First-principles data

Compound & Case & Theory & Remark & Onset of the O K-edge absorption (where the cross-section reaches 0.25 Mb) [eV] & Centroid of the O K-edge absorption (over 528 to 548 eV) [eV] & Peak energy of the O K-edge absorption (1st of 3 peaks) [eV] & Peak energy of the O K-edge absorption (2nd of 3 peaks) [eV] & Peak energy of the O K-edge absorption (3rd of 3 peaks) [eV] \\
\hline
low-density amorphous structure of InGaZnO$_4$ at 4.75 grams per cubic centimetre & O atom (neighbours Zn at 1.90 Å (which has 3 O), In at 2.10 Å (5 O), In at 2.10 Å (6 O)), melt-quench model no. 6, without defects, 1 eV smearing, energy calibration from the experimental ZnO peak position & LAK with a full core hole on r2SCAN geometries & such values missed their lab check; a learned potential made the glass & 531.38 & 538.24 & 532.8 & 539.3 & 543.7 \\